Computed values

formula, space group, functional, result
As4 Ge1 Hg2 Si1, I-4, GW (G₀W₀@HSE06), calculated least direct gap 0.11 eV; quasiparticle weight at valence top 0.75; quasiparticle weight at conduction bottom 0.76
Ir9 Pd1 W2, P4/mmm, DFT-r2SCAN, colour CIELAB (L*) 86; colour CIELAB (a*) -2; colour CIELAB (b*) 2; colour CIELAB (C*) 2
Pa1 Sc3 Tc3, R3m, DFT-r2SCAN, unscreened plasma energy of free electrons 3.40 eV; least unscreened plasma energy over polarisations 3.24 eV; lowest plasmon 13.56 eV; sunlight absorbed by an opaque piece 44 %; daylight through a 10 nm film 15 %; width of hyperbolic range 0.00 eV
Cs5 F9 Pa1, Cmc2₁, DFT-r2SCAN, "electrons per atom (filled shells, F 2p) 5.7; band centre from the valence band top (filled shells, F 2p) -5.98 eV"
C4H14B5NO11, P-1, r2SCAN+rVV10, nearest neighbours (H–O) 0.98 Å; nearest neighbours (H–N) 1.03 Å; nearest neighbours (C–H) 1.09 Å; nearest neighbours (B–O) 1.36 Å; nearest neighbours (C–O) 1.42 Å
Ag1 Al1 La1 Sc1, F-43m, DFT-r2SCAN, wavelength (dip in reflectance) 570 nm; reflectance (dip in reflectance) 41 %
Cu3 Ru1 Zn4, P4/mmm, DFT-r2SCAN, "electrons per atom (filled shells, Ru 4d) 8.0; band centre from the Fermi level (filled shells, Ru 4d) -2.18 eV; electrons per atom (filled shells, Cu 3d) 9.8; band centre from the Fermi level (filled shells, Cu 3d) -3.53 eV; electrons per atom (filled shells, Zn 3d) 10; band centre from the Fermi level (filled shells, Zn 3d) -7.73 eV"
Ga5 Mg1 Rh6, Immm, DFT-r2SCAN, field gradient Vzz (Mg) 0.09 ×10²¹ V/m²; field gradient's asymmetry (Mg) 0.94; quadrupole coupling size (Mg) 0.437 MHz; highest NQR line (Mg) 0.117 MHz
C1 K1 N5 O2, P2₁/c, DFT-r2SCAN, mean electron effective mass 17.00 m_e
C₃₂H₂₄N₆O₂, P-1, DFT-HSE06, calculated band gap 3.9 eV
Ir1 Sc3 Te2 Zr3, P-62m, DFT-r2SCAN, permittivity at 633 nm (ε1) -0.67; permittivity at 633 nm (ε2) 22
F8 Fe1 Hg2 Rb1, P-1, r2SCAN+U, nearest neighbours (Fe–F) 1.90 Å; nearest neighbours (Hg–F) 2.09 Å; nearest neighbours (Rb–F) 2.73 Å